{"compound": "Zr₂Ru₃Ni", "space_group": "No. 166", "method": "HSE", "DOS within ~0.2 eV of E_F [states/eV per atom]": 0.685}
{"compound": "RuSi2", "space_group": "P4/mmm", "method": "GGA-PBEsol", "DOS within ~0.2 eV of E_F [states/eV per atom]": 0.277, "avg. Fermi velocity v_F [10⁵ m/s]": 4.433}
{"compound": "Mn₅Ru", "space_group": "No. 38", "method": "HSE", "remark": "doubtful: it relaxed to a cell whose proportions differ from the given one's by over 8%", "DOS within ~0.2 eV of E_F [states/eV per atom]": 0.829}
{"compound": "NaAc₂FeSe₆", "space_group": "No. 225", "method": "PBEsol+SOC", "DOS within ~0.2 eV of E_F [states/eV per atom]": 0.790, "maximum site-projected spin moment [μ_B]": 1.946, "highest atom-resolved orbital moment m_L in absolute value [μ_B]": 0.088}
{"compound": "Ti₃Sn", "space_group": "No. 221", "system": "sheared by +3.38% between the [110] and [001] axes", "method": "GGA-PBEsol", "DOS within ~0.2 eV of E_F [states/eV per atom]": 1.471, "strain energy [meV per atom]": 5.783, "shear stress component [GPa]": 3.120}
{"compound": "Cu₈Pb", "space_group": "No. 139", "system": "lattice parameters set to Cu₈Ge values", "method": "SCAN+rVV10", "DOS within ~0.2 eV of E_F [states/eV per atom]": 0.270}
{"compound": "VWFe₄", "space_group": "No. 216", "method": "r²SCAN", "DOS within ~0.2 eV of E_F [states/eV per atom]": 0.657, "spin polarization P close to the Fermi level [%]": 9.48, "Hill-averaged shear modulus G_H [GPa]": 114.9, "VRH Young's modulus [GPa]": 288.2, "elastic constant C11 [GPa]": 330.6, "elastic constant C12 [GPa]": 127.5}
{"compound": "V₄C₃O", "space_group": "No. 166", "method": "HSE", "DOS within ~0.2 eV of E_F [states/eV per atom]": 0.351}
{"compound": "Fe₅Ga₂Si", "space_group": "No. 139", "method": "GGA-PBEsol", "DOS within ~0.2 eV of E_F [states/eV per atom]": 0.721, "spin polarization P close to the Fermi level [%]": 51.52, "maximum site-projected spin moment [μ_B]": 2.127}
{"compound": "PtTi₂Se₂Te₄", "space_group": "No. 187", "method": "HSE", "DOS within ~0.2 eV of E_F [states/eV per atom]": 0.224}
{"compound": "Hf₂TaNiSi₄", "space_group": "No. 25", "method": "LDA", "DOS within ~0.2 eV of E_F [states/eV per atom]": 0.515}
{"compound": "Zr₄TiMg₅", "space_group": "No. 123", "method": "AM05", "DOS within ~0.2 eV of E_F [states/eV per atom]": 0.701}